First-principles data

| crystal | case | functional | transition-state entropy at 298 K and 1 bar (relative to the separated reactants, singlet path, step 1 of 2) [J/(mol K)] | zero-point contribution to the transition-state enthalpy (relative to the separated reactants, singlet path, step 1 of 2) [kJ/mol] |
|---|---|---|---|---|
| reaction Rh(hfac)(CO)2 + N2H4 → Rh(NH2NH)(CO)2 + Hhfac in the gas phase | Hhfac: hexafluoroacetylacetone (enol), hfac: hexafluoroacetylacetonate | ωB97X-D3(BJ) | -169.0 | 4.5 |
| gas-phase ligand exchange TiCpCl3 + AlH3 → TiHCl3 + AlH2Cp | - | ωB97X-D3(BJ) | -163.0 | 6.7 |